First-principles data

PBEsol gives intermetallic La3Y12Sc in P4/mmm a density of states N(E) averaged over approximately EF ± 0.4 eV of 1.567 states/eV per atom. r2SCAN predicts that Co incorporated on the Bi sublattice in tetragonal scheelite BiO4V (1 in every 4 substituted) has a substitutional energy of 2.72 eV.